{"formula": "amorphous indium gallium zinc oxide with an atomic ratio of In:Ga:Zn = 1:3:6", "case": "O atom (neighbours Ga at 1.94 Å (which has 4 O), Zn at 2.00 Å (5 O), Zn at 2.03 Å (4 O), In at 2.17 Å (5 O); 2.52 Å from the defect) at an O vacancy (charge +2; the missing O was bonded to 1 In, 1 Ga and 2 Zn; nearest metals Ga at 2.2 Å, Zn at 2.2 Å, Zn at 2.3 Å, In at 2.5 Å and Zn at 2.9 Å)", "xc": "LAK with a full core hole on r2SCAN geometries", "remark": "such values missed their lab check; a learned potential made the glass", "shift of the onset of the O K-edge absorption (relative to the same atom without the defect) [eV]": 0.02, "shift of the centroid of the O K-edge absorption (relative to the same atom without the defect) [eV]": -0.16}
{"formula": "amorphous Ga-Zn oxide (Ga:Zn = 1:1)", "case": "O atom (neighbours Ga at 1.91 Å (which has 5 O), Zn at 2.01 Å (5 O), Zn at 2.06 Å (4 O), Zn at 2.07 Å (4 O); 2.72 Å from the defect) at an O vacancy (charge 0; the missing O was bonded to 2 Ga and 1 Zn; nearest metals Ga at 1.5 Å, Ga at 1.6 Å, Zn at 2.3 Å, Zn at 3.3 Å and Ga at 3.6 Å)", "xc": "LAK with a full core hole on r2SCAN geometries", "remark": "such values missed their lab check; a learned potential made the glass", "shift of the onset of the O K-edge absorption (relative to the same atom without the defect) [eV]": -0.54, "shift of the centroid of the O K-edge absorption (relative to the same atom without the defect) [eV]": -0.09}
{"formula": "amorphous In-Ga mixed oxide with a molar In-to-Ga ratio of 3:1", "case": "O atom (neighbours In at 2.11 Å (which has 5 O), In at 2.14 Å (5 O), In at 2.25 Å (5 O), In at 2.55 Å (5 O); 2.35 Å from the defect) at an O vacancy (charge +2; the missing O was bonded to 3 In; nearest metals In at 2.2 Å, In at 2.3 Å, In at 2.4 Å, Ga at 3.6 Å and Ga at 3.8 Å)", "xc": "r2SCAN with half a core hole", "remark": "such values missed their lab check; a learned potential made the glass; includes a lasting rearrangement of the glass", "shift of the onset of the O K-edge absorption (relative to the same atom without the defect) [eV]": -0.06, "shift of the centroid of the O K-edge absorption (relative to the same atom without the defect) [eV]": -0.21}
{"formula": "amorphous In-Ga mixed oxide with a molar In-to-Ga ratio of 1:2", "case": "O atom (of a hydroxyl; neighbours Ga at 1.86 Å (which has 4 O), Ga at 1.88 Å (5 O); H at 0.994 Å; 0.99 Å from the defect) at interstitial H (charge +1; as a hydroxyl; nearest metals Ga at 2.5 Å, Ga at 2.6 Å, Ga at 2.8 Å, Ga at 2.9 Å and In at 3.1 Å)", "xc": "r2SCAN with a full core hole", "remark": "such values missed their lab check; a learned potential made the glass; includes a lasting rearrangement of the glass", "shift of the onset of the O K-edge absorption (relative to the same atom without the defect) [eV]": 1.70, "shift of the centroid of the O K-edge absorption (relative to the same atom without the defect) [eV]": 1.43}
{"formula": "amorphous In-Ga mixed oxide with a molar In-to-Ga ratio of 2:1", "case": "O atom (neighbours Ga at 2.00 Å (which has 5 O), In at 2.03 Å (5 O), In at 2.22 Å (6 O); 2.71 Å from the defect) at an O vacancy (charge 0; the missing O was bonded to 2 In and 1 Ga; nearest metals In at 1.7 Å, Ga at 1.9 Å, In at 2.4 Å, In at 3.4 Å and In at 3.4 Å)", "xc": "r2SCAN with half a core hole", "remark": "such values missed their lab check; a learned potential made the glass; it may ionize in a larger cell", "shift of the onset of the O K-edge absorption (relative to the same atom without the defect) [eV]": -0.72, "shift of the centroid of the O K-edge absorption (relative to the same atom without the defect) [eV]": -0.28}
{"formula": "amorphous In-Ga mixed oxide with a molar In-to-Ga ratio of 1:1", "case": "O atom (neighbours Ga at 1.92 Å (which has 5 O), In at 2.11 Å (5 O), In at 2.23 Å (6 O), In at 2.40 Å (4 O); 2.73 Å from the defect) at an O vacancy (charge 0; the missing O was bonded to 2 In and 1 Ga; nearest metals Ga at 1.6 Å, In at 2.0 Å, In at 2.3 Å, In at 3.6 Å and In at 3.7 Å)", "xc": "LAK with a full core hole on r2SCAN geometries", "remark": "such values missed their lab check; a learned potential made the glass", "shift of the onset of the O K-edge absorption (relative to the same atom without the defect) [eV]": -0.57, "shift of the centroid of the O K-edge absorption (relative to the same atom without the defect) [eV]": -0.02}
{"formula": "InGaZnO4 (amorphous, quench rate = 3 K/ps)", "case": "O atom (neighbours Ga at 1.96 Å (which has 4 O), In at 2.09 Å (5 O), In at 2.17 Å (5 O), Zn at 2.25 Å (5 O); 1.8 Å from the defect) at an O vacancy (charge +2; the missing O was bonded to 2 In and 1 Ga; nearest metals In at 2.0 Å, Ga at 2.1 Å, Ga at 2.5 Å, In at 2.7 Å and Ga at 3.3 Å)", "xc": "LAK with a full core hole on r2SCAN geometries", "remark": "such values missed their lab check; a learned potential made the glass", "shift of the onset of the O K-edge absorption (relative to the same atom without the defect) [eV]": 0.41, "shift of the centroid of the O K-edge absorption (relative to the same atom without the defect) [eV]": -0.38}
{"formula": "amorphous In-Zn oxide (In:Zn = 2:1)", "case": "O atom (neighbours In at 2.10 Å (which has 5 O), In at 2.12 Å (4 O), Zn at 2.18 Å (4 O), In at 2.27 Å (5 O); 2.89 Å from the defect) at an O vacancy (charge 0; the missing O was bonded to 3 In and 1 Zn; nearest metals In at 1.2 Å, In at 2.2 Å, In at 2.4 Å, Zn at 2.6 Å and In at 3.6 Å)", "xc": "r2SCAN with half a core hole", "remark": "such values missed their lab check; a learned potential made the glass; it may ionize in a larger cell", "shift of the onset of the O K-edge absorption (relative to the same atom without the defect) [eV]": -0.04, "shift of the centroid of the O K-edge absorption (relative to the same atom without the defect) [eV]": -0.11}
{"formula": "amorphous indium gallium zinc oxide with an atomic ratio of In:Ga:Zn = 2:1:3", "case": "O atom (neighbours Zn at 1.91 Å (which has 4 O), Zn at 1.93 Å (4 O), Zn at 1.96 Å (4 O); 3.11 Å from the defect) at an O vacancy (charge +2; the missing O was bonded to 2 In and 2 Zn; nearest metals Zn at 1.8 Å, In at 2.6 Å, Zn at 2.6 Å, In at 2.7 Å and In at 3.4 Å)", "xc": "r2SCAN with half a core hole", "remark": "such values missed their lab check; a learned potential made the glass; includes a lasting rearrangement of the glass", "shift of the onset of the O K-edge absorption (relative to the same atom without the defect) [eV]": -0.47, "shift of the centroid of the O K-edge absorption (relative to the same atom without the defect) [eV]": -0.21}
{"formula": "amorphous indium gallium zinc oxide with an atomic ratio of In:Ga:Zn = 1:4:1", "case": "O atom (neighbours Ga at 1.83 Å (which has 4 O), Ga at 1.97 Å (5 O), In at 2.16 Å (5 O); 3.82 Å from the defect) at an O vacancy (charge 0; the missing O was bonded to 1 Ga and 2 Zn; nearest metals Zn at 1.5 Å, Ga at 1.7 Å, Zn at 1.9 Å, Ga at 3.2 Å and In at 3.6 Å)", "xc": "r2SCAN with a full core hole", "remark": "such values missed their lab check; a learned potential made the glass; includes a lasting rearrangement of the glass", "shift of the onset of the O K-edge absorption (relative to the same atom without the defect) [eV]": -0.63, "shift of the centroid of the O K-edge absorption (relative to the same atom without the defect) [eV]": -0.21}
{"formula": "amorphous Ga-Zn mixed oxide with a molar Ga-to-Zn ratio of 5:1", "case": "O atom (of a hydroxyl; neighbours Ga at 2.06 Å (which has 6 O), Zn at 2.07 Å (4 O), Ga at 2.25 Å (5 O); H at 0.971 Å; 0.97 Å from the defect) at interstitial H (charge +1; as a hydroxyl; nearest metals Ga at 2.3 Å, Zn at 2.3 Å, Ga at 2.6 Å, Ga at 2.7 Å and Ga at 2.8 Å)", "xc": "r2SCAN with a full core hole", "remark": "such values missed their lab check; a learned potential made the glass; includes a lasting rearrangement of the glass", "shift of the onset of the O K-edge absorption (relative to the same atom without the defect) [eV]": 1.07, "shift of the centroid of the O K-edge absorption (relative to the same atom without the defect) [eV]": 0.73}
{"formula": "amorphous In-Zn mixed oxide with a molar In-to-Zn ratio of 5:1", "case": "O atom (neighbours Zn at 2.00 Å (which has 5 O), In at 2.09 Å (6 O), In at 2.12 Å (6 O); 2.66 Å from the defect) at an O vacancy (charge +2; the missing O was bonded to 4 In; nearest metals In at 2.0 Å, In at 2.5 Å, In at 2.9 Å, In at 3.0 Å and Zn at 3.2 Å)", "xc": "LAK with a full core hole on r2SCAN geometries", "remark": "such values missed their lab check; a learned potential made the glass; includes a lasting rearrangement of the glass", "shift of the onset of the O K-edge absorption (relative to the same atom without the defect) [eV]": -0.37, "shift of the centroid of the O K-edge absorption (relative to the same atom without the defect) [eV]": -0.07}